{"formula": "CsRb2Bi2Cl9", "sg": "P-3m1", "xc": "r²SCAN+rVV10", "Bi 6p orbital occupancy per atom": 1.9, "Cl 3p orbital occupancy per atom": 5.5, "chlorine 3p band centre (filled states only, valence band top at zero) [eV]": -2.05}
{"formula": "monoclinic K3 O6 Sb1 Sr2", "sg": "C2/m, No. 12", "xc": "r2SCAN", "K 3p orbital occupancy per atom": 6.0, "potassium 3p band centre (filled states only, valence band top at zero) [eV]": -12.47, "Sb 5s orbital occupancy per atom": 0.8, "antimony 5s band centre (filled states only, valence band top at zero) [eV]": -6.73, "Sb 5p orbital occupancy per atom": 1.1, "antimony 5p band centre (filled states only, valence band top at zero) [eV]": -3.37}
{"formula": "tetragonal Hg1 Lu3 Ru2", "sg": "P4/mmm, No. 123", "xc": "r2SCAN", "Lu 5d orbital occupancy per atom": 2.2, "normalized first moment of the occupied Lu 5d projected density of states about E_F [eV]": -2.10, "Lu 4f orbital occupancy per atom": 14, "normalized first moment of the occupied Lu 4f projected density of states about E_F [eV]": -4.31, "Ru 4d orbital occupancy per atom": 7.5, "normalized first moment of the occupied Ru 4d projected density of states about E_F [eV]": -1.77}
{"formula": "orthorhombic C3 Hf2 Ta1", "sg": "Pnma, No. 62", "xc": "r2SCAN", "Hf 5d orbital occupancy per atom": 2.8, "Ta 5d orbital occupancy per atom": 3.6, "C 2p orbital occupancy per atom": 3.4, "normalized first moment of the occupied C 2p projected density of states about E_F [eV]": -3.86}
{"formula": "monoclinic Cs1 O7 P2 V1", "sg": "P2₁/c, No. 14", "xc": "r²SCAN+U", "O 2p orbital occupancy per atom": 5.0, "oxygen 2p band centre (filled states only, valence band top at zero) [eV]": -4.49}
{"formula": "orthorhombic Gd2 Ni1 Pt2 Sn3 Y1", "sg": "Amm2, No. 38", "xc": "r2SCAN", "Ni 3d orbital occupancy per atom": 8.9, "normalized first moment of the occupied Ni 3d projected density of states about E_F [eV]": -2.10, "Pt 5d orbital occupancy per atom": 9.0, "normalized first moment of the occupied Pt 5d projected density of states about E_F [eV]": -3.59, "Sn 5s orbital occupancy per atom": 1.4, "normalized first moment of the occupied Sn 5s projected density of states about E_F [eV]": -7.89}
{"formula": "monoclinic Mn1 N2 Sr2", "sg": "C2/m, No. 12", "xc": "r2SCAN", "Mn 3d orbital occupancy per atom": 5.5, "manganese 3d band centre (filled states only, valence band top at zero) [eV]": -2.11, "N 2p orbital occupancy per atom": 4.5, "nitrogen 2p band centre (filled states only, valence band top at zero) [eV]": -3.06}
{"formula": "orthorhombic Ag2 As1 Ba1 Te4", "sg": "I222, No. 23", "xc": "r²SCAN+rVV10", "As 4p orbital occupancy per atom": 3.0, "normalized first moment of the occupied As 4p projected density of states about E_F [eV]": -4.78, "Te 5s orbital occupancy per atom": 1.9, "normalized first moment of the occupied Te 5s projected density of states about E_F [eV]": -11.20, "Te 5p orbital occupancy per atom": 4.6, "normalized first moment of the occupied Te 5p projected density of states about E_F [eV]": -2.74}
{"formula": "trigonal Cs2 F6 Pb1", "sg": "P3̄m1, No. 164", "xc": "r2SCAN", "Cs 5p orbital occupancy per atom": 5.9, "cesium 5p band centre (filled states only, valence band top at zero) [eV]": -3.76, "Pb 6s orbital occupancy per atom": 0.8, "lead 6s band centre (filled states only, valence band top at zero) [eV]": -5.42, "Pb 6p orbital occupancy per atom": 0.7, "lead 6p band centre (filled states only, valence band top at zero) [eV]": -2.16}
{"formula": "tetragonal Ir2 Ta1 Ti5", "sg": "P4̄m2, No. 115", "xc": "r2SCAN", "Ti 3d orbital occupancy per atom": 2.9, "normalized first moment of the occupied Ti 3d projected density of states about E_F [eV]": -1.47, "Ta 5d orbital occupancy per atom": 4.1, "normalized first moment of the occupied Ta 5d projected density of states about E_F [eV]": -2.05, "Ir 5d orbital occupancy per atom": 7.9, "normalized first moment of the occupied Ir 5d projected density of states about E_F [eV]": -3.21}
{"formula": "SrNi3", "sg": "Pmmn", "xc": "r2SCAN", "Ni 3d orbital occupancy per atom": 8.9, "normalized first moment of the occupied Ni 3d projected density of states about E_F [eV]": -1.85}
{"formula": "orthorhombic Ge1 Nb1 Ta2", "sg": "Cmcm, No. 63", "xc": "r2SCAN", "Ge 4p orbital occupancy per atom": 3.0, "normalized first moment of the occupied Ge 4p projected density of states about E_F [eV]": -3.74}
{"formula": "tetragonal Hf1 Ni9 Si2", "sg": "P4/mmm, No. 123", "xc": "r2SCAN", "Hf 5d orbital occupancy per atom": 3.3, "normalized first moment of the occupied Hf 5d projected density of states about E_F [eV]": -3.35, "Ni 3d orbital occupancy per atom": 8.9, "normalized first moment of the occupied Ni 3d projected density of states about E_F [eV]": -2.12, "Si 3p orbital occupancy per atom": 3.0, "normalized first moment of the occupied Si 3p projected density of states about E_F [eV]": -5.08}
{"formula": "tetragonal La1 O24 W8", "sg": "I4/mmm, No. 139", "xc": "r²SCAN+U", "O 2p orbital occupancy per atom": 4.8, "normalized first moment of the occupied O 2p projected density of states about E_F [eV]": -4.97}
{"formula": "orthorhombic Ge3 Pd1 Y2", "sg": "Fmmm, No. 69", "xc": "r2SCAN", "Ge 4p orbital occupancy per atom": 3.0, "normalized first moment of the occupied Ge 4p projected density of states about E_F [eV]": -3.54}
{"formula": "monoclinic Cr1 F5 Yb1", "sg": "C2/c, No. 15", "xc": "r²SCAN+U", "F 2p orbital occupancy per atom": 5.6, "normalized first moment of the occupied F 2p projected density of states about E_F [eV]": -6.97}